Calculated properties

crystal  case  functional  remark  relative contribution of the named vibration to the band [%]
α-cristobalite SiO2(101) with a single-silanol density of 4.9 nm⁻²  band of the rock of CH3 bonded to C (mixed with the C-C stretch of CH3 bonded to C; the 2nd highest in wavenumber of 3 such; one mode per cell) at the reacting site after the step O-H* + SiMe3(OEt) → O-SiMe2(OEt)* + CH4, 1.6 nm² cell  r2SCAN+rVV10  the product may have lower forms  47